r2SCAN+rVV10 predicts that HfBaBr$_6$ (space group C2/m) has a volume per atom of 33.8 Å³/atom.
r²SCAN gives AuCuPd (space group I4mm) a volume-specific absorption cross-section σ$_{abs}$/V of a small sphere in H₂O (400–700 nm) of 21 μm²/μm³ and a volume-specific absorption cross-section σ$_{abs}$/V of a small sphere in H₂O (700–1350 nm) of 4.5 μm²/μm³.
r²SCAN predicts that Mn2FeGeN (space group P4/mmm) has an unscreened Drude plasma frequency ħω_p of 3.82 eV, a lowest plasmon energy of 16.23 eV, a negative of the ratio of the real to the imaginary part of the permittivity at 633 nm of 0.05, a solar-weighted absorptance of an optically thick sample of 43 %, a luminous transmittance of a 10 nm thick film of 25 % and an avg. Im ε$_{inter}$ for λ from 800 to 2500 nm of 35.
r²SCAN gives Zn$_4$Pt$_2$Ba$_3$ (space group C2/m) a number of 5p electrons per barium atom in filled states of 6.0, a centroid of the occupied Ba 5p PDOS (E$_F$ = 0) of -13.94 eV, a number of 5d electrons per platinum atom in filled states of 9.5, a centroid of the occupied Pt 5d PDOS (E$_F$ = 0) of -2.90 eV, a number of 3d electrons per zinc atom in filled states of 10 and a centroid of the occupied Zn 3d PDOS (E$_F$ = 0) of -7.37 eV.
r²SCAN predicts that Sn$_3$Ni$_4$La$_2$Sb (space group P-4m2) has a Drude plasma energy ħΩ_p of 3.98 eV, a root mean square (RMS) electron velocity on the Fermi surface of 4.68 ×10⁵ m/s, a ρλ of 15.0 ×10⁻¹⁶ Ω m², an ω$_p$,min of 3.08 eV, a largest intraband plasma frequency of 4.37 eV and a figure of merit ρλ along the optimal transport axis of 12.5 ×10⁻¹⁶ Ω m².
r²SCAN predicts that AlZn$_2$Cu (space group Pmmn) has a bulk resistivity times mean free path along the axis where the product is largest of 16.3 ×10⁻¹⁶ Ω m².
r²SCAN predicts that IrLaLi$_2$H$_8$ (space group P-3) has an electron density-of-states effective mass of 1.5 m0, a conduction band effective density of states N$_c$ at 300 K of 4.6e+19 cm⁻³, an energy distance from the lowest conduction band to the next of 0.78 eV, a hole effective mass m$_p$* of 0.59 m0, a hole density-of-states effective mass of 0.94 m0 and an effective density of states in the valence band at 300 K of 2.3e+19 cm⁻³.
r²SCAN predicts that CuZr$_4$N$_2$ (space group Cmcm) has an elastic stiffness constant C$_{44}$ of 86.6 GPa, an elastic stiffness constant C$_{55}$ of 117 GPa and an elastic stiffness constant C$_{66}$ of 120 GPa.
r2SCAN+rVV10 gives NpHg$_2$Cs$_2$Se$_5$ (space group P2/c) a volume per atom of 32.9 Å³/atom.
r2SCAN+rVV10 gives CdBiI (space group P2$_1$/m) an EFG tensor eigenvalue V$_{zz}$ for Bi of -19.1 ×10²¹ V/m², an asymmetry parameter of the electric field gradient at Bi of 0.88, a Bi quadrupolar coupling constant C$_Q$ (absolute value) of 195 MHz, a highest ν$_{NQR}$(Bi) of 30.3 MHz, an EFG tensor eigenvalue V$_{zz}$ for Cd of -13.2 ×10²¹ V/m² and an asymmetry parameter of the electric field gradient at Cd of 0.05.
r²SCAN gives CuNi$_6$V$_2$ (space group P4$_2$/mnm) an average Bader volume of V of 9.2 Å^3, an average Bader volume of Ni of 11.5 Å^3 and an average Bader volume of Cu of 11.2 Å^3.
r²SCAN predicts that Y6Mg5Ga (space group Cmmm) has an Y 4d partial density of states at the Fermi level per eV per Y atom of 1.58, a Ga 4s partial density of states at the Fermi level per eV per Ga atom of 0.018 and a Ga 4p partial density of states at the Fermi level per eV per Ga atom of 0.31.
r2SCAN+rVV10 gives C$_{14}$H$_{12}$N$_2$O$_4$ (space group P-1) an E above hull of 216 meV atom⁻¹, a cohesive energy E$_c$ of 5.16 eV per atom and a ρ of 1.57 g/cm3.
r2SCAN+U gives MnAuF6 (space group C2/c) an average Bader volume of Mn of 6.4 Å^3, an average Bader volume of Au of 18.4 Å^3 and an average Bader volume of F of 13.8 Å^3.
r²SCAN predicts that In3Ga8Sn (space group R3m) has a Drude plasma energy ħΩ_p of 8.51 eV, a root mean square (RMS) electron velocity on the Fermi surface of 11.9 ×10⁵ m/s, a ρλ of 8.43 ×10⁻¹⁶ Ω m², an ω$_p$,min of 7.45 eV, a largest intraband plasma frequency of 8.99 eV and a figure of merit ρλ along the optimal transport axis of 7.69 ×10⁻¹⁶ Ω m².
r²SCAN gives NiNpAsN (space group P4/nmm) a Np 6d partial density of states at the Fermi level per eV per Np atom of 0.17, a Np 5f partial density of states at the Fermi level per eV per Np atom of 1.30, a Ni 3d partial density of states at the Fermi level per eV per Ni atom of 0.66, an As 4s partial density of states at the Fermi level per eV per As atom of 0.031, an As 4p partial density of states at the Fermi level per eV per As atom of 0.41 and a N 2p partial density of states at the Fermi level per eV per N atom of 0.072.